Compound; System; Theory; Remark; Result
thermal ALD of Mo₅Si₃ on its own Si-terminated (110) face with the molybdenum precursor Mo(N(CH₃)₂)4 followed by the co-reactants SiH₄ and then H₂; doses: 10 Pa for 2 s then 100 Pa for 10 s then 100 Pa for 10 s, with 5 s purges; a mean-field microkinetic model on RPBE//rev-vdW-DF2 (worse than guessing on published processes); "this model missed its lab check; growth from the precursor alone may be false; the model has no sink for the precursor's carbon, so any that stays limits growth; no growth of Mo5Si3; that may be false, as this functional puts deposition too far uphill"; "net GPC (Mo, 100 °C) 0.00 atoms/nm²; net GPC (Si, 100 °C) 0.00 atoms/nm²; net GPC (Mo, 200 °C) 0.00 atoms/nm²; net GPC (Si, 200 °C) 0.00 atoms/nm²; net GPC (Mo, 300 °C) 0.00 atoms/nm²; net GPC (Si, 300 °C) 0.00 atoms/nm²"
thermally activated ALD of MoSi₂ on the silicon-terminated (10-11) plane of its hexagonal form, dosing MoCl₄ and then SiH₃CH₃; doses: 10 Pa for 2 s then 100 Pa for 10 s, with 5 s purges; a mean-field microkinetic model on RPBE//rev-vdW-DF2 (worse than guessing on published processes); "this model missed its lab check; some by-products' volatility is assumed; saturation is unsure, as dense layers rebuild the surface; no growth of MoSi2; that may be false, as this functional puts deposition too far uphill"; "net GPC (Mo, 100 °C) 0.00 atoms/nm²; net GPC (Si, 100 °C) 0.00 atoms/nm²; net GPC (Mo, 200 °C) 0.00 atoms/nm²; net GPC (Si, 200 °C) 0.00 atoms/nm²; net GPC (Mo, 300 °C) 0.0055 atoms/nm²; net GPC (Si, 300 °C) -0.023 atoms/nm²"
thermal ALD growth of Mo on the Mo(110) surface by alternating (C5H5)2MoH2 and H₂O pulses; doses: 10 Pa for 2 s then 100 Pa for 10 s, with 5 s purges; a mean-field microkinetic model on rev-vdW-DF2 (worse than guessing on published processes); "this model missed its lab check; the precursor already loosens a ligand as it lands; the model has no sink for the precursor's carbon, so any that stays limits growth; saturation is unsure, as dense layers rebuild the surface; no growth of Mo, with solid C favoured; that may be false, as this functional puts deposition too far uphill"; net GPC (Mo, 300 °C) 0.018 atoms/nm²